Calculated properties

When Sn2Ge3 (Cm, no. 8) is calculated with PET-MAD-S 1.6 (machine-learned potential), the elastic-constant Debye temperature T_D is 248.5 K.

When Nb3AsP2 (Cm, no. 8) (Cm order with 42% unlike pairs) is calculated with GGA-PBEsol, the density of electronic states g(E) within roughly 0.4 eV on either side of the Fermi level is 0.277 states/eV per atom.

We ran GGA-PBE on Mg4As2O9 (P-3c1) (P-3c1 order with 50% unlike pairs) and found that its formation enthalpy is -2.03 eV/atom.

When MoTiN2 (P3m1, no. 156) is calculated with PET-OMat-S (machine-learned potential), the average volume per atom is 12.1 Å³ per atom.